Calculated properties

1. bare In0.5Ga0.5As(110), surface As atom (bonded to Ga and 2 In, and to Si of the adsorbate; 0.4 Å below the adsorbate-free surface's top heavy atom) beside reacted SiH2I2 (split into H2ISi (on As) and I (on In)), coverage 0.69 per nm²: PBEsol ΔSCF on r²SCAN+rVV10 geometries (remark: its lab check passed, but had no case like this; the alloy is an ordered stand-in; other products may be lower) arsenic 3d5/2 core-electron binding energy shift (ΔCEBE) from the same level in the substrate 0.47 eV
2. bare GaAs(110), surface As atom (bonded to 3 Ga, and to Ta of the adsorbate; 0.2 Å below the adsorbate-free surface's top heavy atom) beside intact adsorbed TaCl5, coverage 0.74 per nm²: r²SCAN ΔSCF on r²SCAN+rVV10 geometries (remark: its lab check passed, but had no case like this) arsenic 3d5/2 core-electron binding energy shift (ΔCEBE) from the same level in the substrate 0.17 eV, initial-state contribution to the As 3d5/2 core-level shift relative to the substrate peak 0.08 eV, ΔBE_final(As 3d5/2) vs. substrate peak 0.09 eV
3. bare InAs(110), surface As atom (bonded to H and 3 In; 0.3 Å below the adsorbate-free surface's top heavy atom) beside the adsorbed product of the step N2H4 → NHNH2* + H* (N2H4 dissociates at a bond to H), coverage 0.64 per nm²: PBEsol ΔSCF on r²SCAN+rVV10 geometries (remark: its lab check passed, but had no case like this; the product may have lower forms) arsenic 3d5/2 core-electron binding energy shift (ΔCEBE) from the same level in the substrate 0.56 eV